Simulation summary

MACE-MPA-0 (machine-learned potential) predicts that CaLaRu2Sn2 (space group P4mm, #99) (under biaxial strain of +4.5% in the (001) plane, other dimensions fixed) has a lowest optical phonon at the zone centre (negative if imaginary) of 61.20 cm⁻¹.
DFT (PBEsol) gives Ru2Pt3Ag (space group P4/mmm, #123) a volume of 14.7 Å³/atom.
BLYP gives ordered Si0.5Ge0.125Sn0.375 (space group P-43m, #215) a density of states within about 0.2 eV of the Fermi level of 0.037 states/eV per atom, a shear modulus (Hill average) of 37.09 GPa, a Young's modulus (Hill average) of 87.35 GPa, an elastic constant C11 of 82.57 GPa, an elastic constant C12 of 26.41 GPa and an elastic constant C44 of 44.69 GPa.
r2SCAN+rVV10 predicts that Ge4SSe7 (space group P3m1) has a density of states within about 0.4 eV of the Fermi level of 0.208 states/eV per atom.
PBEsol+DMFT gives TiCo2Al2 (space group I4/mmm, #139) a largest lasting moment of a d shell in the paramagnet of 0.569 μB, a largest instantaneous moment of a d shell of 1.659 μB and a mass enhancement of the quasiparticles of 1.902.
HISS gives TiZrCrMo3 (space group R3m, #160) an elastic constant C44 of 65.46 GPa, a Poisson's ratio (Hill average) of 0.347, a longitudinal speed of sound in a polycrystal of 6.218 km/s, a transverse speed of sound in a polycrystal of 3.006 km/s and an elastic Debye temperature of 395.9 K.
r2SCAN+SOC gives ordered Ca0.2Sr0.8 (space group R-3m, #166) a volume of 53.2 Å³/atom.
PET-MAD-S 1.6 (machine-learned potential) gives ZrVAl2 (space group I4/mmm, #139) a formation energy of -0.32 eV/atom.
r2SCAN meta-GGA predicts that BaLaPd2P2 (space group P-3m1) (at 6 GPa) (remark: without LO-TO splitting) has a highest zone-center phonon frequency of 307 cm-1.
HISS+SOC predicts that Cd4SSe2Te (space group I-42m, #121) has a hole mass (harmonic mean over directions) of 0.303 m_e.
SG4 predicts that Sr4Ir2Pt2C3N (space group Fmmm, #69) has a formation energy of -0.20 eV/atom.
PET-OMAD-S (machine-learned potential) gives Zn2ZrN2 (space group P-3m1, #164) (remark: without LO-TO splitting) a highest zone-center phonon frequency of 543 cm-1.
HSE06 hybrid DFT gives HfZnIn2 (space group P4/mmm, #123) an elastic constant C33 of 167.5 GPa, an elastic constant C44 of 51.41 GPa, a Poisson's ratio (Hill average) of 0.262, a longitudinal speed of sound in a polycrystal of 4.057 km/s, a transverse speed of sound in a polycrystal of 2.305 km/s and an elastic Debye temperature of 281.5 K.
In experiments on MgSiO3 (bridgmanite (perovskite)), the shear modulus is 175 GPa (polycrystal, 298 K, Brillouin scattering). In experiments on MgSiO3 (phase not stated), the Young's modulus is 90 GPa (ceramic). PET-OMAD-S (machine-learned potential) gives LiNbO3-type MgSiO3 a shear modulus (Hill average) of 146.2 GPa, a Young's modulus (Hill average) of 362.3 GPa, an elastic constant C11 of 468.9 GPa, an elastic constant C12 of 157.6 GPa, an elastic constant C13 of 118.1 GPa and an elastic constant C33 of 375.5 GPa.
In experiments on InP (F-43m), the band gap is 1.34 eV (zincblende, 300 K, direct). PBEsol+D3 gives InP a calculated smallest direct gap of 0.489 eV.
r2SCAN meta-GGA gives ordered Sr0.5Ca0.5Te (space group R-3m, #166) a volume of 35.1 Å³/atom.
r2SCAN meta-GGA gives NbSn2 (space group I4/mmm) a resistivity times mean free path, ρλ (in the basal plane) of 15.37 10⁻¹⁶ Ω m² and a resistivity times mean free path, ρλ (along c) of 22.41 10⁻¹⁶ Ω m².
r2SCAN meta-GGA gives Cs2Na2Mg4As3P (space group I4mm, #107) (at 4 GPa) a calculated band gap of 1.47 eV.
PET-OMAD-S+D3(BJ) (machine-learned potential) gives CsYCdI6 (space group P312, #149) (remark: doubtful: it relaxed to a cell whose proportions differ from the given one's by over 8%) an elastic constant C44 of 4.22 GPa, a Poisson's ratio (Hill average) of 0.398, a longitudinal speed of sound in a polycrystal of 2.022 km/s, a transverse speed of sound in a polycrystal of 0.832 km/s and an elastic Debye temperature of 80.07 K.
DFT (PBEsol) gives ZrAg3 (space group P63/mmc, #194) an elastic constant C33 of 217.4 GPa, an elastic constant C44 of 44.18 GPa and a Poisson's ratio (Hill average) of 0.428.
HISS gives YFe2Ga2C (space group P4/mmm, #123) a bulk modulus of 174 GPa.
r2SCAN+D3(BJ) gives ordered Cs1.5Rb0.5Te (space group P-4m2, #115) (biaxial ε∥ = -1.5%, (001) plane) a volume of 55.9 Å³/atom.
HSE06 hybrid DFT gives Zn2TiSnO6 (space group R3, #146) a formation energy of -2.03 eV/atom.
HISS predicts that Ti2ZrC3 (space group Immm, #71) has a calculated band gap of 0.00 eV.